Calculated properties

Ru at the Σ11 symmetric tilt grain boundary of bcc Mo with boundary plane (113) and tilt axis [1-10], most stable site, one solute atom per 0.99 nm² / r²SCAN / closest Ru-Mo separation at the solute atom 2.45 angstrom / QTAIM charge of the Ru solute -1.00 e / Ru solute Voronoi volume 14.6 Å3